Computed values

Q: What does r²SCAN give for Sc3Ga2N5 (scandium gallium nitride) [Immm]?
A: The bulk modulus B is 220 GPa.

Q: What does PET-OMat-S (machine-learned potential) give for In substituting for Ge in GeSi3C3Sn [P3m1] (1 in 4)?
A: The energy of substitution is 0.00 eV.

Task: estimate the PBEsol result for the (100) facet of Tl2NiSnTe4 (thallium nickel tin telluride) [I-42m] (4.2 Å film).
Answer: magnetic moment 0.25 μB/atom

Task: estimate the PBE result for Ba3Sr3Pb2O2 (barium strontium lead oxide) [P-4m2].
Answer: bulk modulus B 37 GPa

Task: estimate the PBEsol+D3 result for Ga4AlP2As3 [Cm].
Answer: calculated largest energy gap near the Fermi level 1.045 eV and calculated energy of the lowest unoccupied state relative to the highest occupied state 1.045 eV

Q: What does PBE give for the body-centered tetragonal Sn(001) surface [I4/mmm] (10.5 Å film)?
A: The average nearest-neighbour interatomic distance is 3.255 Å, the slab thickness d between the centres of the outermost atoms is 8.520 Å and the minimum nearest-neighbour distance is 3.230 Å.

Task: estimate the PET-OMAD-S+D3(BJ) (machine-learned potential) result for Sn3Se5S [R3].
Answer: shear modulus (VRH average) 21.04 GPa, modulus of elasticity (Hill average) 54.89 GPa, elastic stiffness c11 111.9 GPa, elastic stiffness c12 40.57 GPa, elastic stiffness c13 34.46 GPa and elastic stiffness c33 40.78 GPa

Q: What does HSE06 give for the (100) facet of Li4AgCl5 (lithium silver chloride) [I4/mmm] (3.7 Å film)?
A: The calculated VBM–CBM gap is 4.75 eV.

Task: estimate the rev-vdW-DF2 result for a two-dimensional crystal of In3Se2S [Cm] (2 layers) (remark: doubtful).
Answer: electron affinity χ 5.07 eV

Task: estimate the PBEsol result for the Pd(111) surface [Fm-3m] (4.5 Å film).
Answer: DOS within ~0.2 eV of EF 2.383 states/eV per atom

Q: What does PET-OMat-S (machine-learned potential) give for a neutral As vacancy in wurtzite AlAs [P63mc] (48-atom cell, As-rich)?
A: The E_f is 3.72 eV.

Task: estimate the PBEsol result for Mg substituting for Al in Ga3AlN4 [P3m1] (1 in 4).
Answer: a 3.180 Å, lattice constant c 10.32 Å, avg. dopant–NN distance (4 neighbors) 2.035 Å and per-atom volume change ΔV/V0 1.302 %

Task: estimate the r²SCAN result for a neutral Ge-on-Si antisite (next to 3 Ge and 1 Si) in SiGe [Cm] (36-atom cell, Ge-rich) (remark: doubtful: it includes the strain energy of another functional's geometry).
Answer: E_f 0.02 eV

Task: estimate the r2SCAN+rVV10 result for a neutral vacant P site in CuAu-ordered GaInP2 (32-atom cell).
Answer: largest local spin magnetic moment μ_spin 0.078 Bohr magnetons

Q: What does PBE give for Cd substituting for Li in Li2CuP [P63/mmc] (1 in 16)?
A: The DOS within ~0.4 eV of EF is 0.097 states/eV per atom.

Task: estimate the RPBE result for the LiNbO3-type TaLiO3(11-20) surface (5.1 Å film).
Answer: electron affinity χ 2.20 eV